Computed values

r2SCAN+rVV10 gives La4GeSbS2 [P2/m, No. 10] a calculated energy gap of 0.00 eV.

DFT-r2SCAN gives LaPd4Ga [Cmmm, No. 65] a calculated energy gap of 0.00 eV.

DFT-HSE06 predicts that CuFeBr2Cl2 [P1, No. 1] has a calculated energy gap of 2.09 eV.

DFT-r2SCAN gives WFeNi2 [I-4m2] a calculated energy gap of 0.00 eV.